| crystal | symmetry | case | method | remark | E_vac − EF [eV] | experiment |
|---|---|---|---|---|---|---|
| CuSnO2 | P4mm | sheet, 3 layers | LDA+U | doubtful | 5.42 | - |
| GeS | - | I substituting for S in a sheet, 1 in 16 | LAK | - | 3.30 | - |
| monoclinic TiSnSe4 | #10 | atomically thin sheet, 2-layer | PBE+D3(BJ) | - | 5.68 | - |
| alpha-tungsten disilicide | - | (001) face, 7.9 Å thick film | DFT-PBE | - | 4.54 | WSi2 (I4/mmm): work function 4.7 eV (approximate mid-value of reported values) |
| tetragonal RhPb2 | #140 | (101) face, 6.7 Å thick film | DFT-r2SCAN | - | 4.00 | - |
| monoclinic RuCo5 | #12 | (100) face, 12.2 Å thick film | DFT-PBEsol | - | 5.12 | - |
| tetragonal LaAgAl3 | #107 | (100) face, 8.7 Å thick film | DFT (LDA) | - | 4.16 | - |
| PdNiGe2 | Pmn21 | (100) surface, 7.1 Å film | PBE+rVV10L | - | 4.56 | - |
| HfTi3 | - | (0001) film, about 9 Å thick, with Zr for the outermost Hf | DFT-r2SCAN | - | 4.49 | - |
| tetragonal NaMnP | #129 | (100) face, 9.4 Å thick film | DFT-PBE | - | 3.15 | - |
| orthorhombic Ta2NbSi6 | #21 | (001) face, 6.6 Å thick film | DFT-PBEsol | - | 4.29 | - |
| MoPt | Pmma | (100) surface, 4.5 Å film | DFT-PBE | - | 5.01 | - |
| Pb3SiC2 | - | neutral silicon antisite on the lead site (SiPb) (next to 1 Si) in a sheet, cell size N_atoms = 24 | RPBE | doubtful | 4.21 | - |
| cubic Co3Mn | #221 | (111) face, 5.9 Å thick film | DFT-PBE | doubtful | 4.83 | - |
| trigonal TaMoN2 | #164 | (10-10) face, 7.5 Å thick film | DFT-PBEsol | - | 4.45 | - |
| hcp cadmium metal | - | (10-10) face, 7.6 Å thick film | DFT-PBEsol | - | 4.21 | Cd (P63/mmc): work function 4 eV (photoelectric) |
| SnGeSSe3 | - | Al substituting for Ge in a sheet, 16.7% Al | WC | doubtful | 6.04 | - |
| FeCo3B2 | Fmm2 | (110) surface, 5.5 Å film | DFT-r2SCAN | - | 4.46 | - |
| monoclinic Na6ZnSn2 | #12 | (010) face, 5.4 Å thick film | DFT-r2SCAN | - | 2.25 | - |
| tetragonal Zr2N | #136 | (001) face, 6.6 Å thick film | DFT-PBEsol | - | 3.12 | - |
| tetragonal Fe2CoNi2 | #139 | (110) face, 7.0 Å thick film | DFT-r2SCAN | - | 4.59 | - |
| tetragonal CaMn2Pb2 | #139 | (100) face, 6.8 Å thick film | DFT-PBE | not the ground state | 3.46 | - |
| monoclinic HfZrSe2Te2 | #6 | atomically thin sheet, thickness 1 layer | DFT (LDA) | - | 5.00 | - |
| tetragonal PtCu | #99 | (110) face, 3.9 Å thick film | DFT (LDA) | - | 5.80 | - |